Calculated properties

Crystal & Symmetry & System & Functional & Work function [eV] \\
\hline
La2Rh2In & P4/mbm & (100) surface, ending in half a plane of In over Rh & r²SCAN & 3.43 \\
MgTiCo4 (110) surface & F-43m & terminated by half a plane of Co, with MgTiCo2 beneath & r²SCAN & 4.05 \\
Ba3Cu2As4 (100) surface & C2/m & As-terminated, with Cu beneath & r2SCAN+rVV10 & 4.16 \\
CeCuAl (0001) surface & P-62m & Ce3Cu-terminated, with Cu2Al3 beneath & r²SCAN & 3.04 \\
YRh3C (100) surface & Pm-3m & Rh2C-terminated, with YRh beneath & r²SCAN & 5.26 \\
PrPdPb (11-21) surface & P-62m & terminated by 2 Pd, with 2 Pr beneath & r²SCAN & 3.39 \\
Ti2InC & P63/mmc & (0001) surface, ending in In over Ti & r²SCAN & 4.14 \\
AgMo6S8 (01-12) surface & R-3 & S-terminated, with S and Mo beneath & r²SCAN & 5.41 \\
NiP (001) surface & Cmc21 & P-terminated, with Ni beneath & r²SCAN & 5.05 \\
Ca4PdGa3 (100) surface & Pmm2 & Ca2PdGa-terminated, with Ca2Ga2 beneath & r²SCAN & 2.91 \\
Ti4GeSi7 & I212121 & (101) surface, ending in half a plane of Ti over Si and Ge & r²SCAN & 3.89 \\
La3Mg4Zn4 & Immm & (121) surface, ending in Mg over Zn & r²SCAN & 3.36 \\
Fe3Co4Ge (101) surface & P4/mmm & terminated by half a plane of FeGe, with 2 Co beneath & r²SCAN & 4.39 \\
Zr4Co2In4Sn (100) surface & P2/m & In-terminated, with Zr beneath & r²SCAN & 4.59 \\
Ta6Mo5Mn (011) surface & Immm & Ta-terminated, with Mo, Ta, Mo and Ta beneath & r²SCAN & 3.74 \\
hexagonal Pd2Ge (11-21) surface & - & Ge-terminated, with Pd beneath & r²SCAN & 4.77 \\
CaMnSb2 (001) surface & P4/nmm & terminated by half a plane of Sb, with Ca beneath & r2SCAN+rVV10 & 4.76 \\
La14MgIn (100) surface & P4/mmm & terminated by La2.5Mg0.5 (out of La3Mg), with 4 La beneath & r²SCAN & 2.85 \\
Ca2NiRhSn4 (100) surface & Amm2 & terminated by half a plane of Sn, with Sn and CaRh beneath & r²SCAN & 4.57 \\
Co6GaAl5 (021) surface & Cmmm & terminated by half a plane of Co, with Ga beneath & r²SCAN & 4.51 \\
Ni2Co3O8 (001) surface & C2/m & terminated by 2 O, with 2 Co beneath & r²SCAN & 6.55 \\
UCr5P3 (001) surface & P21/m & U-terminated, with Cr beneath & r²SCAN & 2.88 \\
rock-salt SnP (110) surface & - & SnP-terminated, with SnP beneath & r²SCAN & 4.67 \\
Au2TiAl (100) surface & Fm-3m & terminated by half a plane of Au, with TiAl beneath & r²SCAN & 4.70 \\